Simulation summary

Task: estimate the DFT-LDA result for ScMnFe2Co2 (Imm2, no. 44) (remark: doubtful: it includes the strain energy of another functional's geometry).
Answer: ΔEf 0.0 eV atom⁻¹

Q: What does HSE06 hybrid DFT give for SrZrPd2 (P4/mmm) (-1.5% biaxial strain in the (001) plane)?
A: The density of states N(E) averaged over approximately EF ± 0.2 eV is 0.521 states/eV per atom, the avg. Fermi velocity vF is 4.895 10⁵ m/s, the energy relative to the unstrained structure is 5.404 meV per atom and the mean biaxial stress (tension positive) is -2.612 GPa.

Q: What does MS-B86bl give for BaMn2Sb2 (I4/mmm, no. 139) (remark: not the ground state)?
A: The net magnetic moment μ is 1.6 μB/atom.

Q: What does r2SCAN meta-GGA give for YMoN3 (Cmcm, no. 63)?
A: The a-axis lattice constant is 3.434 Å, the unit cell dimension b is 13.10 Å, the unit-cell edge length c is 6.018 Å, the density is 5.566 g/cm3 and the ⟨dNN⟩ is 1.948 Å.

Task: estimate the B3LYP result for GaAl2N2P (Cm, no. 8) (ε_biax = +1.2% in the (100) plane).
Answer: calculated min. direct gap 1.813 eV

Task: estimate the evGW0@r2SCAN result for ordered Ba0.5Sr0.25Ca0.25S (Cmmm, no. 65).
Answer: calculated min. direct gap 4.029 eV

Q: What does EAM (force field) give for TaCo2Cu (P4/mmm, no. 123) (remark: doubtful: it relaxed to a cell whose proportions differ from the given one's by over 8%)?
A: The elastic stiffness c44 is 111.7 GPa, the Poisson's ratio (Voigt–Reuss–Hill average) is 0.341, the isotropic aggregate VP is 5.065 km s⁻¹, the transverse acoustic velocity vT in polycrystalline form is 2.487 km s⁻¹ and the Debye temperature (elastic) is 359.4 K.

Q: What does HSE06 hybrid DFT give for MgZr3 (I4/mmm) (remark: without LO-TO splitting)?
A: The maximum zone-center phonon frequency (no LO-TO splitting) is 264 cm-1.

Task: estimate the PET-MAD-S 1.6 (machine-learned potential) result for LiAg2Cu2 (Cmcm, no. 63) (remark: doubtful: the cell and its end members may not have kept one structure).
Answer: mixing energy relative to Ag3Cu2 and Li3Cu2 in the I4/mmm structure -82.13 meV per atom

Q: What does HSE12s give for LaY2In (P4/mmm, no. 123)?
A: The volume is 32 Å³ per atom.

Q: What does r2SCAN meta-GGA give for B20 PtAl (under uniaxial strain of +3.6% in the [111] direction)?
A: The density of states N(E) averaged over approximately EF ± 0.2 eV is 0.200 states/eV per atom, the energy relative to the unstrained structure is 11.78 meV per atom and the applied uniaxial stress (σ > 0 for tension) is 7.015 GPa.

Task: estimate the GGA-PBEsol result for Y2AuCuGe2 (P3m1, no. 156).
Answer: a-axis lattice constant 4.331 Å, unit-cell edge length c 7.131 Å, density 8.364 g/cm3 and ⟨dNN⟩ 2.677 Å

Q: What does r2SCAN meta-GGA give for Mg3CuAg2 (P4/mmm, no. 123)?
A: The ΔEf is -0.2 eV atom⁻¹.

Q: What does HSE06 hybrid DFT give for Fr2Ga2P2O (C2/m, no. 12) (remark: without LO-TO splitting)?
A: The maximum zone-center phonon frequency (no LO-TO splitting) is 654 cm-1.

Task: estimate the MS-B86bl result for GaB3P3Sb (Cm, no. 8).
Answer: volume 15 Å³ per atom

Task: estimate the HSE06 hybrid DFT result for CaScSe2 (R-3m, no. 166) (remark: doubtful: it includes the strain energy of another functional's geometry).
Answer: ΔEf -1.9 eV atom⁻¹

Task: estimate the r2SCAN meta-GGA result for Au2Na5Ag (P-4m2, no. 115).
Answer: density of states N(E) averaged over approximately EF ± 0.4 eV 0.271 states/eV per atom, Hill shear modulus 8.92 GPa, modulus of elasticity (Hill average) 24.24 GPa, maximum phonon frequency at Γ (simulation cell) 205.4 cm-1, Poisson's ratio (Voigt–Reuss–Hill average) 0.359 and isotropic aggregate VP 2.629 km s⁻¹

Q: What does GGA-PBEsol give for Mg4IrAuSn2 (P-6m2)?
A: The lowest optical phonon frequency at Γ (imaginary shown as negative) is -43.46 cm-1.

Q: What does r2SCAN meta-GGA give for VGeSb (I4mm, no. 107) (constrained to the VGeAs lattice)?
A: The ⟨dNN⟩ is 2.600 Å and the mean bond length between the Sb site and its 10 nearest neighbours is 2.718 Å.

Task: estimate the HSE06 hybrid DFT result for ordered In0.25Al0.75P0.5As0.5 (R3m, no. 160) (pressurized to 2 GPa).
Answer: volume 22 Å³ per atom

Task: estimate the GGA-PBEsol result for NiFe (Cmmm, no. 65).
Answer: density 8.804 g/cm3, ⟨dNN⟩ 2.468 Å, a-axis lattice constant 3.525 Å, unit cell dimension b 10.53 Å, unit-cell edge length c 3.491 Å and mean bond length between the Ni site and its 12 nearest neighbours 2.481 Å
In experiments on NiFe (tetrataenite, P4/mmm), the density is 8.28 g/cm³.

Task: estimate the r2SCAN meta-GGA result for Pt6CdAg3 (Pm, no. 6) (ε_biax = +1.5% in the (010) plane) (remark: doubtful).
Answer: energy relative to the unstrained structure 7.178 meV per atom

Task: estimate the r2SCAN meta-GGA result for CuAgGa2Br8 (C2, no. 5) (pressurized to 4.5 GPa).
Answer: total (electronic + ionic) dielectric constant 6

Q: What does HSE06 hybrid DFT give for Ga2Al2P3Sb (R3m) (+2.25% shear strain between [0001] and [1-100])?
A: The lowest optical phonon frequency at Γ (imaginary shown as negative) is 52.23 cm-1.